DFT results

At the N12-SX level, ZnCdHg2Te4 [P-42m, tetragonal] (remark: doubtful: it includes the strain energy of another functional's geometry) shows a formation energy referenced to the P-43m phases of ZnHg3Te4 and ZnCd3Te4 of 0.764 meV/atom.